Computed values

Compound  Symmetry  Method  Atomic volume [Å^3/atom]
B4C  P-1  r²SCAN+rVV10  7